DFT results

Compound, Symmetry, Case, Functional, Result
PtO2, Pnnm, "temperature: 300, grain: 20", r2SCAN, "highest principal lattice thermal conductivity (LTC) at 300 K from an r2SCAN phonon BTE calculation 262.46 W m-1 K-1; Tr(κL)/3 of the isotopically pure material at 300 K (BTE, r2SCAN functional) 119.71 W m-1 K-1; τ_4ph⁻¹/τ_tot⁻¹ for heat-carrying modes (r2SCAN-BTE, T = 300 K) 4 %; cutoff MFP giving half of the total lattice thermal conductivity at 300 K by the BTE with the r2SCAN meta-GGA 218.2 nm"
half-Heusler ZrNiGe, F-43m, temperature: 300, r2SCAN, "highest principal lattice thermal conductivity (LTC) at 300 K from an r2SCAN phonon BTE calculation 20.23 W m-1 K-1; r2SCAN BTE phonon thermal conductivity κph in the direction of poorest heat conduction at 300 K 20.23 W m-1 K-1; highest-to-lowest directional ratio of lattice thermal conductivity κl at 300 K obtained by solving the BTE with r2SCAN force constants 1.00; Tr(κL)/3 of the isotopically pure material at 300 K (BTE, r2SCAN functional) 24.02 W m-1 K-1; average frequency-normalised phonon linewidth at 300 K (Boltzmann transport, r2SCAN) 0.4 %; coherence fraction κC/(κP + κC) at 300 K from r2SCAN BTE calculations 0.0 %"